Computed values

| crystal | symmetry | method | result |
|---|---|---|---|
| YCr | Pm-3m | r²SCAN | maximum local moment m_max 4.21 Bohr magnetons; J_s 0.00 T; absolute spin polarisation at the Fermi level 0.00 %; energy by which FM order is favored over the best competing order -378 meV per magnetic atom |
| tetragonal Zr2CrAg | P4/nmm, no. 129 | r²SCAN | maximum local moment m_max 2.89 Bohr magnetons; J_s 0.00 T; absolute spin polarisation at the Fermi level 0.00 % |
| monoclinic MnGeSi2N5 | P2_1/c, no. 14 | r²SCAN | maximum local moment m_max 3.08 Bohr magnetons; J_s 0.00 T; energy by which FM order is favored over the best competing order -218 meV per magnetic atom |
| trigonal Fe4Rh2O9 | P-3c1, no. 165 | r²SCAN | maximum local moment m_max 3.73 Bohr magnetons; J_s 0.00 T; energy by which FM order is favored over the best competing order -214 meV per magnetic atom |